Computed values

Within RPBE, substitutional As on Si sites at the (101) twin boundary of MnP-type NiSi (A = 1.01 nm² per solute) (remark: not checked against measurements; the fracture surfaces are metastable) is found to have a Rice-Wang change in the work of separation per solute atom (negative if embrittling) (solute at its most stable site on either fracture surface) of -1.10 eV.
The reaction Si-OH + HF → Si-F + H2O of one molecule with one Si-OH bond in a-SiO2 with OH:Si = 1:6 (Si36O75H6 cell) (at one 1.61 Å bond picked as typical, with the attacked Si bonded to 4 O, and the leaving O to 1 H and 1 Si at an angle of 124° to the bond, at the transition state) was studied in r2SCAN+rVV10 (remark: the glass is a bond-switching model; the highest of 2 saddles), where its imaginary wavenumber with the rest of the glass held still equals 412 cm-1, its distance from the attacked Si to the leaving O equals 1.76 Å, its distance from the attacked Si to the molecule's F equals 2.03 Å, its distance from the molecule's F to the transferred H equals 1.30 Å and its distance from the leaving O to the transferred H equals 1.09 Å.
Within HSE06 hybrid DFT, the H interstitial at SiO2/4H-SiC interfaces on the two polar faces (1.5 Å into the amorphous SiO2 from interface 2, the C face, (000-1), of 4H-SiC against SiO2, bonded to 2 O at charge +1, bonded to 1 O at charge -1) (remark: one site in one model) is found to have a net spin moment (charge state +1) of 0.00 μB, a length of the H atom's shortest bond, to O (charge state +1) of 1.051 Å and an intrinsic atomic orbital (IAO) charge of the H atom (charge state +1) of 0.39 e.
Within r2SCAN meta-GGA, an O atom (bonded to 1 Ga and 3 Zn; 3.65 Å from the defect) at an O vacancy holding one H (charge +1; as H on metal; the missing O was bonded to 4 Zn; nearest metals Zn at 1.8 Å, Zn at 2.0 Å, Zn at 2.5 Å, Zn at 3.0 Å and Ga at 3.0 Å) in amorphous Ga-Zn oxide (Ga:Zn = 1:2) (remark: such values missed their lab check; a learned potential made the glass) is found to have a quadrupole coupling C_Q of ¹⁷O of -3.86 MHz and a field-gradient asymmetry η of 0.00.
the gas-phase dissociation SiHMe2 → SiMe2 + H was studied in ωB97M-V//ωB97X-D3(BJ) (remark: not checked against measurements), where its bond dissociation energy at 0 K equals 2.67 eV.
C-site F (FC) in rock-salt TiC (Fm-3m, No. 225) was studied in DFT (PBEsol) (remark: not checked against measurements), where its isotropic principal value of the elastic dipole (positive if it expands the crystal) equals 5.1 eV.
Within binary-encounter-Bethe (BEB) theory on Hartree-Fock orbitals with an ωB97M-V threshold, gaseous BiF (name: bismuth monofluoride) (remark: not checked against measurements) is found to have an electron-impact ionization rate coefficient (Maxwellian electrons, kT = 2 eV) of 5.4e-16 m³/s, an electron-impact ionization rate coefficient (Maxwellian electrons, kT = 3 eV) of 2.9e-15 m³/s, an electron-impact ionization rate coefficient (Maxwellian electrons, kT = 5 eV) of 1.3e-14 m³/s and an electron-impact ionization rate coefficient (Maxwellian electrons, kT = 10 eV) of 5.1e-14 m³/s.
interstitial B at the coincidence interface of Si-terminated CoSi2(111) with N-terminated WC-type TaN(0001) (one solute atom per 0.86 nm², matched at 7:12 surface cells, rotated by 10.9°, TaN strained by -2.2% and -2.2%) was studied in RPBE (remark: the same calculation in r2SCAN missed its lab check; an idealized interface, with no sites tried inside the TaN; a lower structure may exist; the clean interface may be only metastable; the conductor would break within itself first; the fracture surfaces are metastable), where its Rice-Wang change in the work of separation per solute atom (negative if embrittling) (solute on the TaN fracture surface) equals -0.98 eV.
Within DFT-LDA, Ga-Ta co-doped m-ZrO2 (P21/c), 6.25 cat% Ga and 6.25 cat% Ta (zero pressure, one Zr28Ga2Ta2O64 SQS) (remark: not checked against measurements) is found to have an energy relative to the polar Pca21 phase of -36.6 meV per formula unit.
an antiparallel MoSe2-on-WSe2 heterobilayer with AbA CbC stacking (registry given from bottom to top, anions as capital letters, strained to the same lattice parameter, out-of-plane external E-field D/ε0, upward taken as positive, nuclei clamped) was studied in HSE06 on r2SCAN+rVV10 geometries (remark: not checked against measurements), where its out-of-plane electronic polarizability per area over ε0 (slope of the potential step against the field) equals 11.02 Å.
Within PBE0-D3(BJ)/SMD//B3LYP-D4, Si–N bond cleavage in the silicon nitride cluster model Si(OH)3-NHSiH3 by two HF molecules in aqueous solution (extra explicit H2O: 3, etchant: 1 mol/L, preassociated, mechanism: associative) (remark: this method missed its lab check; ωB97M-V's Si-N barriers are far below those from measured etch rates) is found to have a Gibbs energy barrier at 25 °C (largest rise from the reactants or any minimum reached first) of 38.1 kJ/mol and a log10 of the Eyring rate per bond in s⁻¹ (25 °C, 1 mol/L of preassociated etchant) of 6.1.
Bis(cyclopentadienyl)dimethylhafnium adsorbed on a full inhibitor layer of acetic acid (bound by AcOH + OH* → C2H3O2* + H2O; 3.4 per nm²) on non-crystalline SiO2 with 4.1 surface OH groups per square nanometer (1.45 nm² periodic slab model) was studied in optB88-vdW//r2SCAN+rVV10 (remark: not checked against measurements; one patch of a glass that a learned potential made; the slab has a lower form), where its molecular adsorption energy (negative if bound) equals -1.02 eV.
F on As's site in zinc-blende GaAs (F-43m) (charge +1, spin 1/2, about Cs symmetry, nucleus: F with 2 Ga at 2.04 to 2.05 Å, part of the defect, 3.13 Å from the atom with the most spin) was studied in HSE06 hybrid DFT (remark: this charge is never the stable one; in a test radical the isotropic part was over 25% off the all-electron value), where its isotropic ¹⁹F hyperfine coupling a equals 487 MHz and its axial ¹⁹F hyperfine coupling b (A∥ = a + 2b) equals 25.7 MHz.
Within HISS, a-InGaZnO (In:Ga:Zn = 2:1:1) with one O atom replaced by F (O site originally coordinated by two Ga at 1.83 and 1.88 Å and one In at 2.12 Å) (remark: a learned potential made the glass; not checked against measurements; one site in one model) is found to have a reaction energy of filling the O vacancy (negative if favourable) (from ½F2, charge 0 when empty and +1 when filled, Fermi level at the conduction band minimum) of -4.30 eV and a reaction energy of filling the O vacancy (negative if favourable) (from ½F2, charge +2 when empty and +1 when filled, Fermi level at the conduction band minimum) of -4.28 eV.
Within ωB97X-D3(BJ), the transition state for the gas-phase protolysis reaction SiH2Cl2 + HN(CH3)2 → SiH2ClN(CH3)2 + HCl (on the singlet surface) is found to have a magnitude of the imaginary frequency of 222 cm-1 and a total Hirshfeld charge on the first reactant's atoms of -0.26 e.
O-site C (CO) in m-HfO2 (3-fold O site, q = +4, relaxed to an off-site C_i–V_O-like geometry, no phonon–carrier scattering, defect density 1e20 cm⁻³) was studied in r2SCAN + T-matrix and Boltzmann transport (remark: this method missed its lab check on dopants that give free carriers; the host's anharmonic force constants fit less well than usual), where its mean phonon-defect scattering rate from the mass change alone (1.5 THz) equals 0.00061 ns⁻¹, its mean phonon-defect scattering rate from the mass change alone (2 THz) equals 0.0018 ns⁻¹, its mean phonon-defect scattering rate from the mass change alone (3 THz) equals 0.0091 ns⁻¹, its mean phonon-defect scattering rate from the mass change alone (4 THz) equals 0.058 ns⁻¹, its mean phonon-defect scattering rate from the mass change alone (6 THz) equals 1.0 ns⁻¹ and its mean phonon-defect scattering rate from the mass change alone (8 THz) equals 15 ns⁻¹.